Simulation summary

With DFT (r2SCAN), we obtain for B on Si's site next to O on C's site in 3C-SiC (space group F-43m) (3C polytype, charge +1, C3v symmetry, atom: the defect's B, with 3 C as neighbours) an on-site force constant along the stiffest axis (all other atoms fixed) of 23.0 eV/Å², a second-largest eigenvalue of the single-atom Hessian (all other atoms frozen) of 22.9 eV/Å² and a smallest eigenvalue of the on-site force-constant matrix with all other atoms held fixed of 15.5 eV/Å².
With HSE06-D3(BJ)//r2SCAN+rVV10, we obtain for the reaction SiCl4(g) → SiCl3* + Cl* (dissociative adsorption; SiCl3 goes to the Ge atom and Cl to the Sn atom) at neighbouring atoms of two dimers in one row (bare Ge and bare Sn) on otherwise H-terminated Ge(001)-(2×1) (2.56 nm² cell) (remark: r2SCAN+rVV10 missed its lab check on barriers; a lower path may exist) an activation barrier from the adsorbed state of 0.56 eV, a relative energy of the transition state (zero = separated reactants) of -0.09 eV, a reverse activation energy from an intermediate of 1.96 eV and an overall energy barrier (largest rise from any state to a later one) of 0.56 eV.